First-principles data

Compound	Symmetry	System	Functional	Remark	Formation energy from the elements [eV per atom]
hexagonal LaAu	#194	-	r2SCAN meta-GGA	-	-0.78
tetragonal MnFeIr2Co2In2	#115	-	r2SCAN meta-GGA	-	-0.16
monoclinic ordered InGaTe1.5S1.5	#8	-	r2SCAN+D3(BJ)	-	-0.55
monoclinic C12H16HgN2S8	#12	-	PET-OMAD-S+D3(BJ) (machine-learned potential)	-	0.00
In3AsSb2	P-3m1	P3m1 order with 33% unlike pairs	HSE06 hybrid DFT	doubtful: it includes the strain energy of another functional's geometry	-0.03
B4NP2As	P3m1	-	mBEEF	doubtful: it includes the strain energy of another functional's geometry	-0.16
tetragonal NaZnBi	#129	-	DFT (PBEsol)	-	-0.19
hexagonal Li2Ba2SbBi	#187	-	r2SCAN meta-GGA	-	-1.10
Hf5Ta	P-62m	-	LAK	doubtful: it includes the strain energy of another functional's geometry	0.10
tetragonal Mo3Au2	#139	-	PET-MAD-S 1.6 (machine-learned potential)	-	0.19
trigonal Ni2AgIn2	#156	-	MACE-MPA-0 (machine-learned potential)	-	-0.07
trigonal Cs2UI6	#164	-	HSE06 hybrid DFT	doubtful: it includes the strain energy of another functional's geometry	-1.59
monoclinic Ni3Te4	#12	-	DFT-LDA	-	-0.11
orthorhombic La2Al2Ge	#63	-	LAK	doubtful: it includes the strain energy of another functional's geometry	-0.70
tetragonal SrMnInP	#129	-	r2SCAN meta-GGA	-	-0.66
W2Se3Te	R3m	-	r2SCAN+rVV10	-	-0.45